First-principles data

crystal & space group & system & theory & result \\
\hline
CaCu₄In & F4̄3m, cubic & - & HSE06 & wavenumber of the lowest-lying optical phonon at the Brillouin zone centre (negative if imaginary) 99.85 1/cm \\
Hf2N2Se & P-3m1 & - & r2SCAN & wavenumber of the lowest-lying optical phonon at the Brillouin zone centre (negative if imaginary) 114.8 1/cm; lattice thermal conductivity (κxx + κyy + κzz)/3 at 300 K 16.45 W/(m K); lattice contribution to the thermal conductivity normal to the c axis at 300 K 20.63 W/(m K); κL along the c axis at 300 K 8.105 W/(m K); average lattice thermal conductivity of the isotopically pure crystal at 300 K 18.17 W/(m K) \\
Ba₃Li₂Zn & P4/mmm, tetragonal & - & PET-OMAD-S (machine-learned potential) & wavenumber of the lowest-lying optical phonon at the Brillouin zone centre (negative if imaginary) 34.25 1/cm \\
Mg2CdHgSe4 & Pm & on the lattice of Mg2CdHgTe4 & SevenNet-0 (machine-learned potential) & wavenumber of the lowest-lying optical phonon at the Brillouin zone centre (negative if imaginary) 32.52 1/cm \\
vulcanite copper monotelluride & Pmmn, orthorhombic & under biaxial strain of +4.5% in the (001) plane, other dimensions fixed & r2SCAN+D3(BJ) & wavenumber of the lowest-lying optical phonon at the Brillouin zone centre (negative if imaginary) 71.75 1/cm \\
hexagonal tungsten disilicide & - & - & r2SCAN & wavenumber of the lowest-lying optical phonon at the Brillouin zone centre (negative if imaginary) 161.3 1/cm \\
RhSn₂ & Fm3̄m, cubic & under biaxial strain of +2% in the (001) plane, other dimensions fixed & PET-MAD-S 1.6 (machine-learned potential) & wavenumber of the lowest-lying optical phonon at the Brillouin zone centre (negative if imaginary) 129.9 1/cm \\
SnSi4C & Imm2 & at 12 GPa & LDA & wavenumber of the lowest-lying optical phonon at the Brillouin zone centre (negative if imaginary) 75.21 1/cm \\